First-principles data

When a free-standing [0001] nanowire (d = 0.59 nm) of Al₃Ni₂ in P-3m1, no. 164 (10 atoms per unit cell, composition Al₆Ni₄) is calculated with DFT (r2SCAN) (remark: not checked against measurements), the formation energy per atom relative to the parent bulk crystal at 0 K is 1.232 eV per atom and the surface excess energy based on nominal area at 0 K is 2.17 J/m2. When a free-standing (111) slab, 2.97 nm thick, of CTa in Fm-3m, no. 225 (23-atomic-layer slab with two Ta-terminated surfaces) is calculated with PBEsol on rescaled r2SCAN geometries (remark: not checked against measurements), the energy ΔE above the bulk crystal at T = 0 K with Ta metal as the reservoir for atoms in excess of stoichiometry is 0.097 eV per atom and the surface energy per nominal area at 0 K (excess atoms referenced to Ta metal) is 2.10 J/m2. We ran RPBE on rescaled r2SCAN geometries on a free-standing 4.1 nm thick (001) film of TaAs in I41md (28 atomic layers, unlike faces with the top one Ta-terminated) (remark: not checked against measurements; the relaxation wasn't fully converged) and found that its formation energy per atom relative to the parent bulk crystal at 0 K is 0.103 eV per atom and its surface excess energy based on nominal area at 0 K is 1.91 J/m2. When a free-standing (0001) slab, 2.99 nm thick, of Al₃Cu₂ in P-3m1, no. 164 (30-atomic-layer slab, Al-terminated on both sides, unrelaxed spacing of 0.95 Å to the subsurface Cu layer) is calculated with RPBE on rescaled r2SCAN geometries (remark: not checked against measurements; run without spin, though it may be magnetic), the formation energy per atom relative to the parent bulk crystal at 0 K is 0.065 eV per atom and the surface excess energy based on nominal area at 0 K is 1.03 J/m2. We ran RPBE on rescaled r2SCAN geometries on a free-standing (10-10) slab, 0.44 nm thick, of NTa₂ in P-3m1, no. 164 (5 atomic layers, symmetric Ta termination, as-cut d_12 = 0.89 Å to the subsurface Ta layer) (remark: not checked against measurements) and found that its energy ΔE above the bulk crystal at T = 0 K with Ta metal as the reservoir for atoms in excess of stoichiometry is 0.959 eV per atom and its surface energy per nominal area at 0 K (excess atoms referenced to Ta metal) is 2.51 J/m2. When a free-standing 1.83 nm thick (101) film of Al3Ti in I4/mmm (D022 structure, 21 atomic layers, both faces Al-terminated and cut 0.87 Å above the next Al layer) is calculated with PBEsol on rescaled r2SCAN geometries (remark: not checked against measurements), the energy ΔE above the bulk crystal at T = 0 K with Al metal as the reservoir for atoms in excess of stoichiometry is 0.180 eV per atom and the surface energy per nominal area at 0 K (excess atoms referenced to Al metal) is 1.70 J/m2. When a free-standing (001) slab, 0.55 nm thick, of Si₂Zr in Cmcm, no. 63 (3-atomic-layer-thick film) is calculated with PBEsol on rescaled r2SCAN geometries (remark: not checked against measurements), the formation energy per atom relative to the parent bulk crystal at 0 K is 0.693 eV per atom and the surface excess energy based on nominal area at 0 K is 1.85 J/m2. We ran RPBE on rescaled r2SCAN geometries on a free-standing (0001) slab, 1.32 nm thick, of NbSi₂ in P6₂22, no. 180 (6-atomic-layer-thick film) (remark: not checked against measurements) and found that its formation energy per atom relative to the parent bulk crystal at 0 K is 0.296 eV per atom and its surface excess energy based on nominal area at 0 K is 2.10 J/m2.